Simulation summary

CoSnO4 (space group Pnma) by r2SCAN+U+rVV10 (remark: the magnetic order is undecided) -> max. atomic moment 0.90 μB, μ0M 0.18 T, min(E_non-FM) − EFM 0.0 meV per magnetic atom
HfFe (space group Pm-3m) by r²SCAN -> volume per atom 15.4 Å³/atom
Ga3MoO6 (space group Ia-3) by r²SCAN -> max. atomic moment 1.67 μB, μ0M 0.00 T, min(E_non-FM) − EFM -22 meV per magnetic atom
Zr4C3 (space group Pm-3m) by r²SCAN -> formation enthalpy -0.80 eV atom⁻¹
La3MoAs5 (space group P21/m) by r2SCAN+rVV10 -> formation enthalpy -1.10 eV atom⁻¹
Ni3NbO6 (space group P-1) by r2SCAN+U -> calculated density 5.88 g/cm³, formation energy with respect to competing phases 43 meV/atom, total DOS at the Fermi energy 0.07 per eV per atom
CsBeVS3 (space group C2221) by r²SCAN (remark: the magnetic order is undecided) -> max. atomic moment 1.59 μB, μ0M 0.15 T, min(E_non-FM) − EFM 0.0 meV per magnetic atom
AuRuO2 (space group Pmn21) by r²SCAN -> volume per atom 12.5 Å³/atom
BaOs2O6 (space group P4/m) by r²SCAN -> max. atomic moment 0.90 μB, μ0M 0.00 T, magnitude of the spin polarization at the Fermi level 0.00 %, min(E_non-FM) − EFM -135 meV per magnetic atom
Ag3GaI4 (space group P1) by r2SCAN+rVV10 -> calculated density 5.79 g/cm³, formation energy with respect to competing phases 41 meV/atom, cohesion energy 2.61 eV atom⁻¹, total DOS at the Fermi energy 0.07 per eV per atom
Cd17Br32 (space group R-3) by r2SCAN+rVV10 -> G-modulus 7 GPa, Young's modulus (Y) 19 GPa
Sr2SnC3 (space group C2/m) by r2SCAN+rVV10 -> magnetization M 0.00 Bohr magnetons per atom
Cr7Ge (space group P4/nmm) by r²SCAN -> formation enthalpy 0.01 eV atom⁻¹
CdIn4C4H10F12 (space group R3m) by r²SCAN -> bulk elastic modulus 60 GPa
Co3CuAl4 (space group Im-3m) by r²SCAN -> bulk elastic modulus 159 GPa
TeSe2 (space group P-3m1) by r2SCAN+D4 -> magnetization M 0.00 Bohr magnetons per atom
CeTiGe2 (space group I41/amd) by r²SCAN (remark: the magnetic order is undecided) -> max. atomic moment 0.91 μB, μ0M 0.01 T, magnitude of the spin polarization at the Fermi level 42 %
Ag2HfO3 (space group R3c) by r²SCAN -> volume per atom 15.0 Å³/atom
Hf3N4 (space group Pnma) by r²SCAN -> calculated density 10.63 g/cm³, cohesion energy 7.29 eV atom⁻¹ [measured: Hf3N4 (cubic (c-Hf3N4), I-43d): density 13.06 g/cm³]
LuIrO4 (space group P2/c) by r²SCAN -> magnetization M 0.00 Bohr magnetons per atom
Co2Sb2O5 (space group Pbam) by r2SCAN+U+rVV10 -> volume per atom 14.1 Å³/atom
MgNiZrO4 (space group P2/c) by r2SCAN+U -> calculated minimum direct energy gap 3.78 eV
Ti4VMoC3N3 (space group P63/mmc) by r²SCAN -> formation enthalpy -1.25 eV atom⁻¹
CuSc2S4 (space group Fd-3m) by r²SCAN -> bulk elastic modulus 82 GPa